We ran HSE06 on r2SCAN geometries on an O atom (bonded to 3 Ga at 1.91 to 1.95 Å) in amorphous Ga2O3 (defect-free, quenched sample 2) (remark: such values missed their lab check; a learned potential made the glass) and found that its quadrupole coupling C_Q of ¹⁷O is 4.94 MHz.